Computed values

K2FeF5 (P4/mmm) by PBEsol+DMFT -> largest lasting moment of a d shell in the paramagnet 4.789 μB, largest instantaneous moment of a d shell 4.809 μB
Ti6SiC2 (P-6, #174) by HSE06 hybrid DFT -> density of states within about 0.2 eV of the Fermi level 0.278 states/eV per atom
NbPdNi2Si4 (Pm, #6) by DFT-LDA -> density of states within about 0.2 eV of the Fermi level 0.358 states/eV per atom
TaMo2S3Se3 (Cm, #8) by r²SCAN+D3(BJ) -> volume 20 Å³ per atom
TiSe2 (R-3m, #166) by TPSS -> density of states within about 0.2 eV of the Fermi level 0.270 states/eV per atom, mean Fermi velocity 3.733 10⁵ m/s
C5H5FIN (P21/m, #11), at 4.5 GPa by mBJ (remark: doubtful) -> hole mass (harmonic mean over directions) 2.133 m_e
LaAu2Li2 (I4/mmm), +0.8% biaxial strain in the (001) plane by AM05 -> volume 21 Å³ per atom
ordered Ba0.5Sr0.5AgAuSnSe4 (P2, #3), +2% biaxial strain in the (001) plane by PET-MAD-S 1.6 (machine-learned potential) -> energy relative to the unstrained cell 2.860 meV/atom, mean in-plane stress, positive in tension 0.820 GPa
Ga2SiSe (I-42d, #122), +3% shear strain between [100] and [001] by HSE06 hybrid DFT (remark: doubtful: two programs disagree under PBEsol) -> shortest distance from Ga to its first shell of neighbours 2.377 Å
ordered Ni3Si0.5Ge0.5 (P4/mmm, #123), -1% uniaxial strain along [100] by OFR2 -> volume 11 Å³ per atom
Y3InAlN5 (R3m, #160), on the lattice of Sc3InAlN5 by r2SCAN meta-GGA -> mean distance to the nearest neighbour 2.206 Å, mean distance from the Y site to its 6 nearest neighbours 2.279 Å
Pd2Au3AgIn3 (P-62m, #189), at 2.5 GPa by r2SCAN meta-GGA -> change in volume -1.970 %